First-principles data

DFT-PBEsol run on (11-20)-oriented ordered In0.5Ga0.5As surface [P3m1, trigonal], 10.4-Å-thick slab finished: ionization potential = 5.0 eV